Simulation summary

compound & symmetry & theory & result \\
\hline
trigonal Sc2Zr4O8Se2S & P-3m1 & r2SCAN+rVV10 & formation energy with respect to competing phases 47 meV/atom \\
orthorhombic Mn2Ga6P & Cmm2 & r2SCAN & formation energy with respect to competing phases 77 meV/atom; cohesive energy (E_coh) 3.16 eV/atom; DOS(EF) 0.26 per eV per atom \\
monoclinic CdAlGeAs3 & C2 & r2SCAN+rVV10 & formation energy with respect to competing phases 9 meV/atom; cohesive energy (E_coh) 3.33 eV/atom \\
monoclinic GeW2S6 & C2 & r2SCAN+rVV10 & formation energy with respect to competing phases 8 meV/atom; cohesive energy (E_coh) 5.10 eV/atom \\